Simulation summary

formula & space group & case & method & remark & result \\
\hline
orthorhombic InBP2 & Pmc21, no. 26 & in the GaBP2 lattice & r²SCAN & doubtful: the gap is so narrow that the bands may be crossed or inverted & computed bandgap 0.03 eV \\
ZrRuTe & F-43m & - & WC & - & computed direct gap E_g,dir 1.149 eV \\